Calculated properties

According to rev-vdW-DF2//r2SCAN+rVV10, C2H2 adsorbed on Si(111), with one H on each top Si atom (coverage 0.87 per nm², intact) (remark: not checked against measurements) has an E_slab+ads − E_slab − E_ads,free of -0.12 eV.
According to rev-vdW-DF2, Si3H8_ad on the CoSi(100) facet terminated by both Co and Si and already bearing PF3 at a surface density of 4.3 nm⁻² (simulation cell of 1.17 nm² in the surface plane) (remark: this method missed its lab check on clean surfaces) has a chemisorption or physisorption energy (negative if bound) of -1.18 eV.
At the r2SCAN+rVV10//rev-vdW-DF2 level, H2O2 on Ir(111) with 2.9 preadsorbed PF3 per nm² (simulation cell of 1.03 nm² in the surface plane) (remark: the same calculation in rev-vdW-DF2 missed its lab check on clean surfaces) shows a chemisorption or physisorption energy (negative if bound) of -0.86 eV and a ΔE_ads relative to the clean surface (positive = weaker adsorption) of -0.02 eV.
At the r2SCAN+rVV10//rev-vdW-DF2 level, SiH2I2 adsorption on the Ru/Si-terminated CsCl-type RuSi(110) surface bearing 12.3 F per nm² (simulation cell of 0.97 nm² in the surface plane) (remark: the same calculation in rev-vdW-DF2 missed its lab check on clean surfaces; the surface itself rearranges; the layer rearranges into a lower form than its reference; an adsorbed state may be short-lived; it may split as it lands; the layer has a lower arrangement that the search missed; may include a further rebuilding of the surface) shows a chemisorption or physisorption energy (negative if bound) of -0.75 eV.
According to RPBE//rev-vdW-DF2, Rh(CH2CHCH2)3 adsorbed on the Rh(111) surface precovered with 5.1 × 10^14 H atoms/cm² (simulation cell of 1.57 nm² in the surface plane) (remark: the same calculation in rev-vdW-DF2 missed its lab check on clean surfaces) has a chemisorption or physisorption energy (negative if bound) of 0.54 eV.
At the rev-vdW-DF2 level, MoCp(CO)2(NO) adsorbed on Mo(110) precovered with 6.8 O per nm² (1.75 nm² cell) (remark: this method missed its lab check on clean surfaces; an adsorbed state may be short-lived) shows a chemisorption or physisorption energy (negative if bound) of -5.41 eV.
According to RPBE-D3//r2SCAN+rVV10, ZnEt2 adsorbed on AlN(0001), with three F for every four top Al atoms (adsorbed without dissociation, 1.00/nm²) (remark: not checked against measurements; the slab has an unscreened polarization field; at best metastable, as a reacted form is lower in r2SCAN+rVV10; a bond of the surface opens) has an E_slab+ads − E_slab − E_ads,free of -2.00 eV.
At the RPBE//rev-vdW-DF2 level, AlHI2 adsorbed on θ-CuAl2(101) (Al/Cu-terminated) (remark: the same calculation in rev-vdW-DF2 missed its lab check) shows a chemisorption or physisorption energy (negative if bound) of -0.88 eV and a formation energy referenced to solid Al and gas-phase HI and H2 of -2.32 eV.
According to optB88-vdW//rev-vdW-DF2, Al(CH3CH(CH2)CH3)2(hfac) adsorbed on Al/Cu-terminated η2-CuAl(001) (axes b < c < a) (hfac: hexafluoroacetylacetonate) (remark: the same calculation in rev-vdW-DF2 missed its lab check) has a chemisorption or physisorption energy (negative if bound) of -3.38 eV and a formation energy referenced to solid Al and gas-phase CH4, H2O, HF and H2 of 9.11 eV.
According to r2SCAN+rVV10//rev-vdW-DF2, adsorbed CH3CH(CH3)OH on Ru(0001) (cyclopentadienyl precoverage 1.9 nm⁻²) (simulation cell of 1.59 nm² in the surface plane) (remark: the same calculation in rev-vdW-DF2 missed its lab check on clean surfaces) has a chemisorption or physisorption energy (negative if bound) of -0.87 eV.
According to r2SCAN+rVV10, Ti(OiPr)4 adsorbed on chlorinated rutile TiO2(110), with 2.6 terminal Cl and 2.6 bridging Cl per nm² (coverage 0.44 per nm², intact) (remark: not checked against measurements; partly dissociated, with a bond stretched by over 18%; depends on the slab's thickness; a bond of the surface opens) has an E_slab+ads − E_slab − E_ads,free of -1.73 eV.
At the RPBE//rev-vdW-DF2 level, NiCp(NO) adsorbed on Ni-terminated δ-Ni2Si(100) (axes b < a < c) precovered with 4.8 I per nm² (simulation cell of 1.05 nm² in the surface plane) (remark: the same calculation in rev-vdW-DF2 missed its lab check on clean surfaces) shows a chemisorption or physisorption energy (negative if bound) of 0.70 eV.
According to vdW-DF2, Co(CO)3(NO)(ads) on TiN(111) with NH termination, one NH on every next nitrogen lattice site (adsorbed without dissociation, 1.08/nm²) (remark: not checked against measurements; an idealized termination) has an E_slab+ads − E_slab − E_ads,free of -0.52 eV.
At the r2SCAN+rVV10//rev-vdW-DF2 level, Al(CH3)3 adsorbed on the Al-terminated Al3Ta(110) surface pre-covered by 17.9 Ta nm⁻² (simulation cell of 1.4 nm² in the surface plane) (remark: the same calculation in rev-vdW-DF2 missed its lab check on clean surfaces; an adsorbed state may be short-lived; it may split as it lands) shows a chemisorption or physisorption energy (negative if bound) of -3.72 eV.
At the rev-vdW-DF2 level, C6H6 adsorbed on Si/Ti-terminated C54-TiSi2(131) (axes a < b < c) (remark: this method missed its lab check) shows a chemisorption or physisorption energy (negative if bound) of -1.46 eV and a ΔE_form (ref. CH4(g) and H2(g)) of 4.90 eV.
According to vdW-DF2, N2H4(ads) on clean Ta(110) (adsorbed without dissociation, 0.81/nm²) (remark: the same calculation in r2SCAN+rVV10 missed its lab check) has an E_slab+ads − E_slab − E_ads,free of -1.20 eV.